AlBN2, freestanding sheet by rVV10 (remark: doubtful: it includes the strain energy of another functional's geometry) → alloy formation energy referenced to the corresponding BN and AlN sheets 290.0 meV per atom
AlB3N4, freestanding sheet by rSCAN (remark: doubtful: it includes the strain energy of another functional's geometry) → alloy formation energy referenced to the corresponding BN and AlN sheets 277.9 meV per atom
Al3BN4, freestanding sheet by LDA (remark: doubtful: the cell and its end members may not have kept one structure) → alloy formation energy referenced to the corresponding BN and AlN sheets 188.3 meV per atom